Calculated properties

Within DFT (r2SCAN), Al replacing In, plus added H, near the interface of an amorphous HfO$_{2}$ layer on amorphous In$_{3}$GaZn$_{2}$O$_{8}$ (6.9 Å into the amorphous In3GaZn2O8 from interface 1) (remark: one site in one model; includes a wider rearrangement of the stack; not checked against measurements) is found to have an E$_{B}$, positive when bound, relative to interstitial H 6.3 Å deep in amorphous In$_{3}$GaZn$_{2}$O$_{8}$, E$_{F}$ = E$_{VBM}$ of amorphous In$_{3}$GaZn$_{2}$O$_{8}$ of 0.55 eV, a binding energy (positive if bound) relative to interstitial H 6.3 Å into the amorphous In$_{3}$GaZn$_{2}$O$_{8}$, Fermi level at mid-gap of amorphous In$_{3}$GaZn$_{2}$O$_{8}$ of 0.55 eV and an E$_{b}$(H) referenced to H interstitial 6.3 Å inside a-In$_{3}$GaZn$_{2}$O$_{8}$, bound > 0, E$_{F}$ = E$_{C}$ of a-In$_{3}$GaZn$_{2}$O$_{8}$ of 0.55 eV.